DFT results

Formula, Symmetry, System, Functional, Remark, Largest shift of a host atom [Å]
ordered HfIrCoIn0.5Ga0.5, "P-4m2, no. 115", "V_Ir (q = 0), simulation box of 32 atoms", GGA-PBEsol, -, 0.131
LaCoGeN, P4/nmm, "neutral O interstitial, 32-atom cell", r²SCAN, -, 0.380
TaW, "P-1, no. 2", "N_i (q = 0), simulation box of 32 atoms", r²SCAN, -, 0.313
SrCuTaS4, P21/m, "neutral S vacancy (site 2 of 3), 28-atom cell", GGA-PBEsol, -, 0.357
SrP4, "P2_1/c, no. 14", "P_i (q = 0), simulation box of 30 atoms", r²SCAN, -, 1.314
HgSnAs2, I-42d, "neutral He interstitial, 32-atom cell", r²SCAN, -, 0.158
Mg14YSn, Amm2, "neutral C interstitial, 32-atom cell", r²SCAN, -, 0.175
Ba6Bi3O2, "I4/mmm, no. 139", "O_i (q = 0), simulation box of 33 atoms", r²SCAN, -, 0.427
Cs3H2Br, "P-3m1, no. 164", "H_i (q = 0), simulation box of 24 atoms", r²SCAN, -, 2.047
MnIr2Co, P4/mmm, "neutral N interstitial, 32-atom cell", r²SCAN, -, 0.207
Ca3Ag4Al7, "P-1, no. 2", "O_i (q = 0), simulation box of 28 atoms", r²SCAN, -, 0.322
RbTlS, R3m, "neutral H interstitial, 36-atom cell", HSE06, -, 0.642
BaSrFeO4, "Cmcm, no. 63", "F_i (q = 0), simulation box of 28 atoms", r²SCAN, -, 2.480
Al2NP, "Pmn2_1, no. 31", "O_i (q = 0), simulation box of 32 atoms", r²SCAN, -, 0.464
Sr2AgBi, "Fm-3m, no. 225", "H_i (q = 0), simulation box of 32 atoms", r²SCAN, -, 0.338
ZrCoC, "P-62m, no. 189", "C_i (q = 0), simulation box of 27 atoms", r²SCAN, -, 0.665
SrZnSbF, "P4/nmm, no. 129", "O_i (q = 0), simulation box of 32 atoms", r²SCAN, -, 0.443
NaAcFeH6, "P3m1, no. 156", "H_i (q = 0), simulation box of 27 atoms", r²SCAN, -, 0.159
KLiPdCl6, P312, "neutral Ar interstitial, 27-atom cell", r²SCAN, -, 0.363
CaIrPtSi2, P4/nmm, "neutral Si interstitial, 30-atom cell", r²SCAN, -, 0.515
In3GeO6, "Cmc2_1, no. 36", "V_O (q = 0) (site 1 of 4), simulation box of 40 atoms", r²SCAN, -, 0.625
AgBiW2O8, "C2/m, no. 12", "V_W (q = 0) (4-fold site), simulation box of 24 atoms", GGA-PBEsol, -, 1.094
SrLaAg2Ge2, "P-3m1, no. 164", "C_i (q = 0), simulation box of 24 atoms", GGA-PBEsol, -, 0.380
PtNiAgAl3, "P3m1, no. 156", "Ag_i (q = 0), simulation box of 24 atoms", r²SCAN, doubtful: a label or description may not fit the structure that was computed, 2.258
Pd6CuGa, "P4/mmm, no. 123", "C_i (q = 0), simulation box of 32 atoms", r²SCAN, -, 0.365
ZnNbF6, "R-3, no. 148", "F_i (q = 0), simulation box of 32 atoms", r²SCAN, -, 1.469
cubic antiperovskite Ba3SnN, -, "Sn_i (q = 0), simulation box of 40 atoms", r²SCAN, -, 0.977
Mg2IrSi2, "P4/mbm, no. 127", "Si_i (q = 0), simulation box of 40 atoms", GGA-PBEsol, -, 2.640
Ag6Zn6Sn, C2/m, "neutral B interstitial, 26-atom cell", r²SCAN, -, 0.623
P, "Amm2, no. 38", "Cu_i (q = 0), simulation box of 24 atoms", r2SCAN+D3(BJ), -, 0.237
TaRuB, Pmma, "neutral B vacancy (9-fold site), 36-atom cell", r²SCAN, -, 0.082
Ge2Si5C, "Amm2, no. 38", "O_i (q = 0), simulation box of 32 atoms", r²SCAN, -, 0.415